Computed values

| Compound | Symmetry | Theory | Remark | Formation energy [eV/atom] |
|---|---|---|---|---|
| boron monosulfide | P3̄m1, #164 | mBEEF | doubtful: it includes the strain energy of another functional's geometry | -0.5 |